{"formula": "Cu2MgO3", "sg": "Pmmn", "case": "(100) surface plane, 6.0 Å film", "xc": "GGA-PBEsol", "γ_surf [J/m^2]": 1.02}
{"formula": "MoS4Zr", "sg": "Pmmn", "case": "ultrathin sheet, 2 layers", "xc": "PBE+D3(BJ)", "work function Φ [eV]": 6.17}